Relaxed structures from a DFT study of an O vacancy holding one H in amorphous In-W-Zn oxide (In:W:Zn = 3:1:2)

They can include metastable forms and reference structures, such as a clean host or a free molecule. Learned potentials proposed many of the starting structures, and made any amorphous part.

A periodic cell (HIn30O94W10Zn20, charge +1), relaxed in r2SCAN:
155
Lattice="12.6361 0 0 0 12.6361 0 0 0 12.6361" pbc="T T T"
O 2.929 6.928 0.057
Zn 11.771 0.851 0.233
In 2.582 0.06 0.388
W 12.328 10.324 0.379
O 9.647 5.442 0.479
O 10.977 11.688 0.497
O 10.028 1.657 0.602
In 4.796 6.186 0.597
O 0.979 8.997 0.664
O 4.397 4.143 0.846
O 0.815 1.348 1.074
Zn 11.662 5.491 1.069
O 11.131 8.95 1.117
In 8.868 12.258 1.063
O 3.91 1.505 1.174
O 6.46 9.051 1.236
O 1.157 5.357 1.323
O 6.808 5.888 1.339
In 9.06 8.969 1.401
In 1.01 3.317 1.649
O 6.495 12.1 1.664
O 3.483 9.463 1.836
Zn 2.231 6.843 2.043
O 6.257 2.45 2.058
W 4.445 2.89 2.113
In 5.218 10.537 2.066
O 11.711 3.719 2.284
Zn 7.034 4.238 2.43
O -0.001 10.829 2.359
O 2.413 12.061 2.394
In 10.083 2.356 2.638
O 4.275 6.795 2.598
O 9.182 10.716 2.602
Zn 0.599 0.221 2.659
Zn 12.044 8.07 2.696
O 8.707 0.808 2.81
O 11.217 6.354 2.779
O 2.796 3.391 2.937
In 6.457 7.675 2.872
O 8.53 7.745 2.958
O 8.779 4.076 3.062
In 1.872 10.001 3.072
O 11.427 0.586 3.29
Zn 9.27 6.049 3.282
In 6.74 0.751 3.356
O 1.317 7.929 3.381
O 5.334 4.226 3.608
In 10.938 11.238 3.715
O 4.599 1.562 3.937
O 6.391 9.634 3.857
O 4.63 11.383 3.968
O 1.316 1.48 4.243
O 11.483 9.226 4.215
In 3.026 0.115 4.282
In 11.571 4.811 4.263
Zn 8.175 10.425 4.278
In 4.421 5.944 4.509
O 0.958 5.035 4.605
O 10.692 2.886 4.731
O 6.304 6.764 4.778
O 1.883 11.042 4.871
In 2.015 3.316 4.983
O 7.007 11.954 4.967
O 7.363 2.175 5.094
O 9.732 5.462 5.09
Zn 1.257 6.911 5.135
In 11.946 1.367 5.245
Zn 8.852 3.602 5.174
In 5.467 2.913 5.317
W 5.48 10.473 5.42
O 9.73 10.561 5.427
O 4.2 9.243 5.582
O 3.815 4.059 5.895
O 11.939 12.083 5.882
O 3.104 6.758 5.964
O 12.242 7.533 6.031
W 10.956 8.789 5.951
Zn 7.397 7.611 6.114
O 9.416 7.947 6.142
O 6.814 9.534 6.396
O 0.586 2.562 6.541
O 2.691 0.428 6.56
In 7.595 0.535 6.555
In 1.038 11.358 6.739
O 4.879 11.68 6.676
O 11.612 4.769 6.866
O 9.607 0.804 6.955
Zn 9.711 5.692 7.012
Zn 10.325 11.639 7.038
O 5.561 1.552 7.066
O 8.66 3.852 7.171
In 3.412 8.538 7.374
O 11.32 9.819 7.394
In 3.517 5.362 7.625
W 4.076 0.653 7.687
O 1.596 4.756 7.704
O 7.765 6.539 7.668
O 1.783 9.678 7.668
W 0.081 3.804 7.813
Zn 7.208 4.758 8.069
Zn 9.498 2.392 8.16
O 7.253 11.882 8.156
Zn 6.901 9.977 8.361
O 3.388 2.19 8.488
O 11.41 2.636 8.658
O 5.316 5.257 8.664
O 10.428 6.474 8.697
O 5.082 9.149 8.706
O 0.42 11.768 8.746
O 3.204 7.056 8.816
O 4.045 12.293 9.137
H 7.214 3.539 9.313
Zn 8.619 7.238 9.257
O 1.096 2.803 9.463
O 0.232 7.776 9.5
In 0.813 9.865 9.537
O 12.274 4.83 9.603
O 9.913 11.575 9.554
Zn 11.594 12.508 9.631
O 8.645 1.763 9.771
O 8.019 9.015 9.766
In 4.955 7.256 9.858
In 7.995 12.452 9.988
W 11.632 6.697 10.117
W 2.858 2.72 10.319
In 4.429 10.58 10.32
In 6.024 4.115 10.519
W 11.999 3.098 10.633
O 8.356 5.788 10.58
O 2.533 9.796 10.643
O 4.661 2.604 10.681
In 9.868 9.826 10.666
O 6.416 11.146 10.794
O 11.833 1.27 10.916
O 2.686 4.402 10.922
O 10.424 7.809 10.866
O 10.384 3.656 11.084
O 11.943 10.039 11.146
O 2.362 1.441 11.395
O 5.772 6.015 11.379
O 4.926 8.689 11.448
In 8.767 2.394 11.751
O 12.271 6.163 11.799
In 6.925 9.297 11.785
O 7.737 0.536 12.05
Zn 1.56 5.606 12.037
O 0.325 3.506 12.069
O 7.411 3.936 12.226
W 8.113 5.794 12.357
O 8.723 10.325 12.387
O 4.219 11.542 12.363
Zn 5.961 12.433 12.414
O 8.139 7.629 12.47
In 2.957 9.033 12.508
O 0.975 11.506 12.496

A periodic cell (HIn30O94W10Zn20, charge +1), relaxed in HSE06:
155
Lattice="12.6361 0 0 0 12.6361 0 0 0 12.6361" pbc="T T T"
O 2.949 6.934 0.072
Zn 11.773 0.858 0.213
In 2.584 0.056 0.395
W 12.346 10.332 0.358
O 9.627 5.429 0.458
O 10.98 11.687 0.502
O 10.032 1.676 0.6
In 4.795 6.148 0.604
O 0.989 9.026 0.611
O 4.407 4.122 0.883
In 8.883 12.248 1.043
O 0.817 1.358 1.072
Zn 11.657 5.471 1.057
O 11.154 8.963 1.113
O 3.896 1.509 1.193
O 6.404 9.036 1.237
O 1.16 5.348 1.317
O 6.804 5.862 1.327
In 9.098 8.944 1.387
In 1.011 3.319 1.629
O 6.464 12.094 1.696
O 3.469 9.492 1.844
Zn 2.248 6.828 2.049
O 6.241 2.435 2.091
W 4.432 2.871 2.141
In 5.219 10.524 2.111
O 11.722 3.702 2.288
O 0.02 10.831 2.331
Zn 7.03 4.222 2.445
O 2.419 12.067 2.4
Zn 0.614 0.226 2.648
In 10.089 2.346 2.636
O 4.285 6.779 2.595
O 9.166 10.702 2.565
Zn 12.055 8.057 2.685
O 8.724 0.791 2.785
O 11.224 6.341 2.762
O 2.784 3.397 2.93
In 6.47 7.683 2.857
O 8.532 7.723 2.914
O 8.779 4.053 3.077
In 1.866 10.009 3.082
O 11.447 0.568 3.301
Zn 9.284 6.04 3.295
In 6.771 0.754 3.357
O 1.327 7.935 3.362
O 5.323 4.217 3.626
In 10.928 11.228 3.612
O 4.562 1.563 3.942
O 6.391 9.632 3.868
O 4.615 11.363 3.998
In 11.582 4.792 4.236
O 11.504 9.252 4.175
In 3.017 0.098 4.292
O 1.347 1.497 4.252
Zn 8.169 10.454 4.255
In 4.45 5.953 4.503
O 0.949 5.038 4.613
O 10.718 2.865 4.719
O 6.322 6.771 4.751
O 1.85 11.044 4.873
In 2.029 3.34 4.972
O 6.996 11.956 4.966
O 7.33 2.152 5.102
O 9.777 5.443 5.087
Zn 1.261 6.918 5.127
In 12.016 1.385 5.215
Zn 8.875 3.573 5.183
In 5.443 2.89 5.312
O 9.769 10.601 5.347
W 5.482 10.474 5.439
O 4.223 9.237 5.614
O 3.818 4.05 5.901
O 3.126 6.752 5.944
W 10.962 8.827 5.902
O 12.249 7.588 6.005
O 11.981 12.171 5.971
Zn 7.413 7.627 6.093
O 9.43 7.989 6.059
O 6.823 9.549 6.4
O 0.607 2.607 6.532
O 2.693 0.383 6.578
In 7.53 0.518 6.582
O 4.893 11.672 6.676
In 1.034 11.342 6.765
O 11.66 4.804 6.896
Zn 10.322 11.691 6.943
O 9.512 0.795 6.999
Zn 9.727 5.68 7.008
O 5.521 1.544 7.072
O 8.659 3.848 7.163
O 11.293 9.855 7.336
In 3.42 8.549 7.389
In 3.527 5.381 7.601
O 7.82 6.554 7.635
W 4.051 0.648 7.708
O 1.789 9.667 7.675
W 0.103 3.816 7.823
O 1.628 4.742 7.762
Zn 7.21 4.791 8.033
Zn 9.48 2.389 8.184
O 7.214 11.885 8.195
Zn 6.894 9.974 8.383
O 3.344 2.146 8.501
O 11.415 2.667 8.643
O 5.324 5.295 8.631
O 10.441 6.468 8.71
O 5.075 9.142 8.724
O 3.209 7.058 8.801
O 0.433 11.718 8.786
O 4.046 12.264 9.126
H 7.228 3.559 9.303
Zn 8.626 7.241 9.254
O 1.084 2.798 9.475
O 0.227 7.776 9.51
O 12.277 4.833 9.617
In 0.852 9.841 9.561
O 9.892 11.579 9.656
Zn 11.605 12.441 9.676
O 8.591 1.771 9.791
O 8.017 9.008 9.785
In 4.928 7.263 9.872
In 7.989 12.452 10.003
W 11.633 6.7 10.116
W 2.834 2.739 10.33
In 4.44 10.583 10.339
In 6.038 4.137 10.482
O 4.639 2.669 10.617
W 11.972 3.1 10.621
O 8.322 5.806 10.589
O 2.557 9.775 10.661
In 9.854 9.813 10.692
O 6.421 11.136 10.828
O 11.816 1.278 10.892
O 10.434 7.81 10.86
O 2.642 4.395 10.951
O 10.36 3.643 11.051
O 11.94 10.042 11.15
O 2.389 1.473 11.421
O 5.728 6.002 11.37
O 4.934 8.689 11.447
In 8.756 2.386 11.76
O 12.262 6.17 11.793
In 6.921 9.285 11.806
Zn 1.552 5.645 12.041
O 7.748 0.519 12.072
O 0.263 3.496 12.068
O 7.406 3.934 12.204
O 4.2 11.558 12.344
W 8.098 5.784 12.358
O 8.718 10.291 12.406
Zn 5.963 12.412 12.442
O 8.12 7.613 12.491
In 2.992 9.03 12.525
O 0.956 11.541 12.486
